DFT results

Compound, Space group, Method, Result
CsTi2As2, I4/mmm, DFT-r2SCAN, density 4.48 g/cm³; cohesive energy 4.00 eV/atom; states at Fermi level 0.638 per eV per atom
Sc2MgIr, Fm-3m, DFT-r2SCAN, density 6.87 g/cm³; energy above competing phases 41 meV/atom; cohesive energy 4.82 eV/atom; states at Fermi level 0.86 per eV per atom
orthorhombic Ti2BaN2Se2, Immm, DFT-r2SCAN, density 5.36 g/cm³; cohesive energy 5.45 eV/atom
orthorhombic CuAg2O2, Immm, DFT-r2SCAN, formation energy -0.4 eV per atom